Computed values

r²SCAN+rVV10 run on 5-atom Sn cluster on the β-Si3N4(10-10) surface terminated by 4.5 NH2 and 4.5 NH per nm², most favorable stacked or standing-up configuration finished: r_min(Sn-Sn) within the cluster = 2.82 Å, shortest distance to a surface N atom = 2.37 Å, cluster net charge from Bader analysis = -0.09 e, net spin magnetization of the cluster by Hirshfeld partitioning = 0.0 μ_B, adhesion energy relative to the free cluster frozen in its supported geometry (positive = bound) = 2.09 eV
r²SCAN+rVV10 run on a 5-atom Sn cluster on W(110), with half a layer of O in threefold hollows (2×1), lowest flat-lying form (remark: the flat form isn't level) finished: r_min(Sn-Sn) within the cluster = 2.97 Å, shortest distance to a surface O atom = 2.14 Å, cluster net charge from Bader analysis = 1.10 e, net spin magnetization of the cluster by Hirshfeld partitioning = 0.0 μ_B, adhesion energy relative to the free cluster frozen in its supported geometry (positive = bound) = 8.48 eV